Computed values

At the rev-vdW-DF2 level, Ru(0001) with adsorbed RuH(PF<sub>3</sub>)<sub>4</sub> (remark: this method missed its lab check; a bond is so stretched that an adsorbate may be little more than its pieces; some starts fell apart, so it may be short-lived) shows a formation energy relative to Ru(s), HF(g), PH<sub>3</sub>(g) and H<sub>2</sub>(g) of -9.74 eV. According to HSE06 on r2SCAN geometries, an In atom (with a share of the trapped electrons; neighbours O at 2.12, 2.19, 2.21 and 2.30 Å; nearest metal In at 2.99 Å; 3.92 Å from the defect) at interstitial H (charge -1; as a hydroxyl; nearest metals In at 2.6 Å, In at 2.7 Å, In at 2.7 Å, In at 3.2 Å and In at 3.2 Å) in amorphous In2O3 (remark: such values missed their lab check, which had only other elements; a learned potential made the glass; it may ionize in a larger cell; metals trap two of the electrons, and in HSE06 such forms are almost never as stable as charge +1; includes a lasting rearrangement of the glass) has a ¹¹⁵In nuclear quadrupole coupling constant (C_Q) of 170 MHz and a quadrupolar asymmetry parameter η<sub>Q</sub> of 0.79. At the PBEsol level, Sr-doped monoclinic HfO<sub>2</sub> (P21/c) with Sr on 3.12% of cation sites and charge-compensating vacancies on 1.56% of O sites (epitaxially strained to the (111) plane of the polar phase at +1% biaxial strain, in its own lowest-energy orientation, single Hf<sub>31</sub>SrO<sub>63</sub> SQS) (remark: not checked against measurements) shows an average clamped static dielectric constant of 19.3, a static permittivity normal to the film at fixed strain, with its long axis at about 55° to the film's normal, its twofold axis at about 55° to the film's normal and the normal within its obtuse angle of 21.0, an ε<sub>∞</sub> (mean) of 5.08, a minimum principal value of the static relative permittivity tensor at fixed strain of 16.6, a middle eigenvalue of the static dielectric tensor at fixed strain of 20.0 and a maximum principal value of the clamped static dielectric tensor (constant strain) of 21.3. According to r2SCAN+rVV10//rev-vdW-DF2, the reaction cyclo[CH(SiH)CHCHCHCH]* → cyclo[CH(Si)CHCHCHCH]* + H* on Ru/Si-terminated CsCl-type RuSi(110) (remark: not checked against measurements) has a reaction energy E<sub>rxn</sub>, non-interacting separate adsorbates of 0.40 eV. According to LDA on r2SCAN+rVV10 geometries, a freestanding (011)-oriented nonpolar Pbcn HfO<sub>2</sub> thin film with a thickness of 5 cation layers (pristine surface, indexed using lattice parameters 4.9, 5.7 and 5.2 Å) (remark: not checked against measurements) has a parent bulk phase energy with the monoclinic (P21/c) bulk set to zero of 184.9 meV per cation. At the HSE06 on r2SCAN+rVV10 geometries level, wurtzite GaN with Sc on 33.3% of the cation sites ((0001) film at +2% biaxial strain, one quasi-random Ga32Sc16N48 cell, lowest unconstrained path found for polarization reversal in 48 formula units) shows a computed band gap E<sub>g</sub> (at the transition state) of 3.2 eV. At the HSE06 ΔSCF on r2SCAN+rVV10 geometries level, a Cl atom (bonded to Al; accepting an H bond from O; one of 2 alike) of intact adsorbed AlCl3 on α-cristobalite SiO2(101) with 4.9 single silanols per nm² (coverage 0.61 per nm²) (remark: its lab check passed, but had no case like this) shows a Cl 2p3/2 core ionization energy (relative to the vacuum level of the surface with no adsorbate, calibrated using one experimental peak) of 205.01 eV. At the HSE06 on r2SCAN+rVV10 geometries level, monoclinic (P21/c) Hf0.5Zr0.5O2 with La on 18.8% of the cation sites and compensating vacancies on 4.69% of the O sites (stress-free, one quasi-random Hf13Zr13La6O61 cell) (remark: not checked against measurements) shows a computed band gap E<sub>g</sub> (counting any defect levels) of 5.2 eV. At the scalar-relativistic CCSD(T) level, a neutral Ga atom interacting with a neutral Br atom in vacuum (head-on impact, CM-frame energies, lowest electronic state obtained) (remark: not checked against measurements) shows a closest-approach distance at 1000 eV of 0.596 Å and a closest-approach distance at 3000 eV of 0.4143 Å. At the r2SCAN+rVV10//rev-vdW-DF2 level, the reaction Co(Me-amd)* + H* → Co* + HMe-amd* on Al/Co-terminated CoAl(110) (HMe-amd: N,N'-dimethylacetamidine, Me-amd: N,N'-dimethylacetamidinate) (remark: this method puts whole depositions too far uphill; the energy of spin polarization is rev-vdW-DF2's; the program warned about an electronic state; the slab's lower magnetic state isn't used) shows a reaction energy E<sub>rxn</sub>, non-interacting separate adsorbates of 0.52 eV. At the ωB97X-D3(BJ) level, the complex formed by SnCl<sub>4</sub> and SiH<sub>3</sub>N(CH<sub>3</sub>)<sub>2</sub> in the gas phase before they exchange ligands to produce Sn(N(CH<sub>3</sub>)<sub>2</sub>)Cl<sub>3</sub> and SiH<sub>3</sub>Cl (2S+1 = 1) shows a distance between the Si and Cl atoms that become bonded in the reaction of 3.20 Å and a Mayer bond order (MBO) of the Si–Cl bond created during the reaction of 0.06. At the ωB97M-V//ωB97X-D3(BJ) level, the gas-phase dissociative electron attachment e⁻ + TiCl2(NEtMe) → TiCl(NEtMe)⁻ (rearranged) + Cl (remark: not checked against measurements) shows a reaction threshold energy from thermochemistry at 0 K of 4.07 eV.